Compound  Case  Functional  Remark  Result
gaseous SeH(OtBu)  name: (tert-butoxo)hydridoselenium  binary-encounter-Bethe (BEB) theory on G0W0 levels//ωB97X-D3(BJ)  this method missed its lab check  peak electron-impact total ionization cross section (TICS) 18.0 Å²
gaseous 4-MeOC6H4NH2  name: 4-methoxyaniline  binary-encounter-Bethe (BEB) theory on G0W0 levels//ωB97X-D3(BJ)  this method missed its lab check  peak electron-impact total ionization cross section (TICS) 21.4 Å²
gaseous CS  name: carbon monosulfide  binary-encounter-Bethe (BEB) theory on G0W0 levels//ωB97X-D3(BJ)  this method missed its lab check  peak electron-impact total ionization cross section (TICS) 5.07 Å²
gaseous BCl(NEt2)  name: chloro(diethylamido)boron  binary-encounter-Bethe (BEB) theory on Hartree-Fock orbitals with an ωB97M-V threshold  this method missed its lab check  peak electron-impact total ionization cross section (TICS) 17.3 Å²
gaseous SiF3(OMe)  name: trifluoro(methoxy)silane  binary-encounter-Bethe (BEB) theory on Hartree-Fock orbitals with an ωB97M-V threshold  this method missed its lab check  peak electron-impact total ionization cross section (TICS) 8.54 Å²
gaseous SiOI  name: iodooxosilicon  binary-encounter-Bethe (BEB) theory on Hartree-Fock orbitals with an ωB97M-V threshold  this method missed its lab check  peak electron-impact total ionization cross section (TICS) 8.93 Å²
gaseous BCl2(acac)  name: (acetylacetonato)dichloroborane  binary-encounter-Bethe (BEB) theory on G0W0 levels//ωB97X-D3(BJ)  this method missed its lab check  peak electron-impact total ionization cross section (TICS) 23.6 Å²
gaseous Hf(NMe2)3(OEt)  name: tris(dimethylamido)(ethoxo)hafnium  binary-encounter-Bethe (BEB) theory on G0W0 levels//ωB97X-D3(BJ)  not checked against measurements  peak electron-impact total ionization cross section (TICS) 39.4 Å²; electron energy at which the ionization cross section peaks 74 eV